Calculated properties

formula	space group	system	method	remark	result
Ba2VO4	Fmmm	-	v2-sregTM	-	mean density of states in a window of roughly ±0.4 eV centred on E_F 0.281 states/eV per atom; spin polarization near E_F 87.92 %
MnGa2S3Te	P1	Ti(Ga) defect (site 1 of 2), 1 of 10 replaced	r2SCAN+rVV10	doubtful: it includes the strain energy of another functional's geometry	substitution energy -0.8 eV
Mo3Rh5	Amm2	W(Mo) defect (site 3 of 3), 1 of 12 replaced	optB88-vdW	-	mean density of states in a window of roughly ±0.4 eV centred on E_F 0.781 states/eV per atom
Sr3Pt7Zn2	C2/m	In(Zn) defect, 1 of 6 replaced	r²SCAN	-	lattice parameter along the a axis 9.680 Å; lattice parameter b 5.588 Å; c 9.158 Å; average distance from the dopant site to its 6 nearest neighbors 2.669 Å; atomic volume change ΔΩ/Ω_0 1.294 %
rock-salt InAs	-	Br substituting for As, 1 in 16	r²SCAN	-	lattice parameter along the a axis 5.713 Å; average distance from the dopant site to its 6 nearest neighbors 3.000 Å; atomic volume change ΔΩ/Ω_0 1.528 %
TaNb2Mo3	P4/mmm	-	r2SCAN-L	-	mean density of states in a window of roughly ±0.2 eV centred on E_F 0.628 states/eV per atom
PuRu2Si2	I4/mmm	In(Si) defect, 1 of 10 replaced	OFR2	doubtful: it includes the strain energy of another functional's geometry	substitution energy 2.5 eV
Y3CuSiSe7	P63	Sb(Se) defect (site 2 of 3), 1 of 14 replaced	SOGGA	-	computed largest E_g near the Fermi energy 1.014 eV; computed HOMO-LUMO gap 0.000 eV
Ge7C	P-43m	V(Ge)× defect (next to 4 Ge), C-rich case, periodic cell with 32 atoms	GGA-PBEsol	-	defect formation enthalpy ΔH_f 1.5 eV
Ba2HgAs2	Cmc21	-	MS1	doubtful: it includes the strain energy of another functional's geometry	heat of formation -1.0 eV per atom
TiAu2Cu	P4/mmm	-	BEEF-vdW	-	mean density of states in a window of roughly ±0.2 eV centred on E_F 0.592 states/eV per atom; mean Fermi velocity ⟨v_F⟩ 4.605 10⁵ m/s; spin polarization near E_F 16.77 %; maximum local spin moment 0.586 μB
Sc2FeCo3	R-3m	-	PBEsol+DMFT	-	highest long-lived on-site d-electron moment in the paramagnetic (PM) phase 1.440 μB; largest instantaneous d-shell magnetic moment 2.178 μB
In4P3As	P3m1	-	PBEsol+D3(BJ)	-	computed energy band gap 0.2 eV
BiSbSeTe2	Cm	sheet, 1 layer	HSE06+D3(BJ)	-	electron affinity (EA) 4.3 eV
Rb2KCoH6	Fm-3m	Cs substituting for Rb, 1 in 8	SCAN	doubtful: it includes the strain energy of another functional's geometry	substitution energy 0.1 eV
Sb3AsS6	P21/m	2D form, 1 layer thick	SevenNet-l3i5+D3(BJ) (machine-learned potential)	-	heat of formation -0.2 eV per atom
RuCuAl2(110) surface	Fm-3m	film 6.3 angstroms in thickness	r²SCAN	-	average distance from each atom to its closest neighbor 2.531 Å; z_max − z_min of the slab's atomic positions 4.314 Å; minimum atomic pair distance r_min 2.494 Å
BaLaAgS3	C2/m	La(Ag)× defect, 36 atoms per supercell	DD-RSH-CAM	doubtful: the moment doesn't fit the electron count, so bands are partly filled on this k-mesh	computed largest E_g near the Fermi energy 1.976 eV; computed HOMO-LUMO gap 0.000 eV; total spin moment m_s of the cell 1 μB; maximum local spin moment 0.181 μB
Ag2AlBSe4	I-4	(100) surface, 8.6 Å film	r²SCAN	-	electron affinity (EA) 4.4 eV
HfIrSn	F-43m	(110) surface, 4.5 Å film	mBEEF	-	mean density of states in a window of roughly ±0.2 eV centred on E_F 1.374 states/eV per atom
MoPd2	Immm	-	EAM (force field)	-	cell volume per atom 16 A^3/atom
MgPt8	I4/mmm	Cu(Pt) defect (next to 1 Mg and 11 Pt), 1 of 24 replaced	GGA-PBEsol	-	mean density of states in a window of roughly ±0.4 eV centred on E_F 1.009 states/eV per atom
ScCo2ZnGe2	P-3m1	(11-20) surface, 5.9 Å film	GGA-PBEsol	-	surface energy 1.8 J/m²
In2MnMoO6	R3	-	GGA-PBEsol	-	heat of formation -1.6 eV per atom
Ca3Al2O6	I4/mmm	(101) surface, 3.6 Å film	r²SCAN	-	electron affinity (EA) 1.9 eV
Zr3C2N	-	(10-10) film, about 8 Å thick ({211} on the underlying cubic axes), with Si for the outermost C	WC	-	mean density of states in a window of roughly ±0.2 eV centred on E_F 0.535 states/eV per atom
Sc4Zr(110) surface	I4/m	film 5.1 angstroms in thickness	r²SCAN	-	average distance from each atom to its closest neighbor 3.066 Å; z_max − z_min of the slab's atomic positions 3.842 Å; minimum atomic pair distance r_min 3.045 Å
Ti5Sn3	P63/mcm	-	GGA-PBEsol	-	mean density of states in a window of roughly ±0.4 eV centred on E_F 0.925 states/eV per atom
Bi2O2Te	I4/mmm	Pb substituting for Bi, 1 in 10	LDA	doubtful: it includes the strain energy of another functional's geometry	substitution energy 0.2 eV
Ca2SiS4(010) surface	Fddd	film 11.9 angstroms in thickness	PBEsol+D3(BJ)-ATM	-	electron affinity (EA) 3.3 eV
SrB2C2	I4/mcm	-	GGA-PBEsol	doubtful: the gap is so narrow that the bands may be inverted	m_h* (harmonic average over directions) 0.513 mₑ
thortveitite-type In2Si2O7	-	-	RS-DDH	-	computed largest E_g near the Fermi energy 6.022 eV; computed HOMO-LUMO gap 6.022 eV